Simulation summary

Task: estimate the PBEsol+DMFT result for monoclinic MoPt2S6 in C2/m, monoclinic (constrained to the MoPt2Se6 lattice).
Answer: maximum long-time d-shell magnetic moment in the paramagnetic phase 1.823 Bohr magnetons and highest instantaneous on-site magnetic moment of the d electrons 2.390 Bohr magnetons

Task: estimate the r2SCAN result for Pb2BiSbTe5 in P1.
Answer: V/N 37 Å^3/atom